Computed values

crystal; symmetry; system; theory; result; experimental value
Al3Ga3S6TeSe2; Cm; +3% biaxial strain in the (001) plane; HSE06; "computed smallest direct gap 1.655 eV; hole mass (harmonic mean over directions) 0.873 m_e; energy relative to the unstrained cell 9.846 meV/atom; mean in-plane stress, positive in tension 2.229 GPa"; -
alpha-B; -; (11-20)-plane biaxial strain: +2.4%, cell clamped out of plane; HSE06; "computed smallest direct gap 2.565 eV; hole mass (harmonic mean over directions) 0.285 m_e; energy relative to the unstrained cell 14.61 meV/atom; mean in-plane stress, positive in tension 13.20 GPa"; "B (amorphous): smallest direct gap 1.38 eV (film, from spectral dependence of imaginary permittivity, optical constants); unstrained B (β-rhombohedral, R-3m): hole mass 1.8 m_e"
rhombohedral As2S2Se; #160; -1% isotropic strain within the (0001) plane; HSE06+D3; "computed smallest direct gap 1.287 eV; energy relative to the unstrained cell 2.058 meV/atom; mean in-plane stress, positive in tension -1.571 GPa"; -
orthorhombic HfTi3O8; #71; uniaxial [100] strain of -0.8%; HSE06; "computed smallest direct gap 3.810 eV; hole mass (harmonic mean over directions) 2.494 m_e; energy relative to the unstrained cell 0.923 meV/atom; uniaxial stress, positive in tension -3.415 GPa"; -
K2LaNb5O15; P4/mbm; -3.6% biaxial strain in the (001) plane, other dimensions held; HSE06; "computed smallest direct gap 3.669 eV; hole mass (harmonic mean over directions) 2.190 m_e"; -
monoclinic KYSiSe2S2; #4; -; HSEsol; computed smallest direct gap 3.395 eV; -
orthorhombic CdHg3Te4; #31; -2.25% isotropic strain within the (001) plane; M06-SX; computed smallest direct gap 0.450 eV; -
trigonal LiNbO3; -; strained +4.5% in shear between [0001] and [11-20]; DD-r2SCANH; computed smallest direct gap 5.583 eV; unstrained LiNbO3 (R3c): smallest direct gap 4.0 eV (single crystal, 298 K, direct transition)